## wurtzite AlN [P6₃mc, No. 186], complex of interstitial hydrogen and substitutional carbon on the nitrogen site, charge -1, spin 1/2, about Cs symmetry, nucleus: Al with 4 N at 1.85 to 1.90 Å, 4.06 Å from the atom with the most spin, mean of 2 alike
DD-PBE0 on HSE06 geometries results
remark: this charge is never the stable one; the isotropic part lacks core polarization
isotropic ²⁷Al HFCC: 15.1 MHz
²⁷Al anisotropic hyperfine constant b (A∥ = a + 2b): 1.10 MHz